ordered W0.5Mo0.5O3 (P2_1/c, #14)
functional: GGA-PBEsol
shortest distance between tungsten and a neighbouring atom: 1.905 Å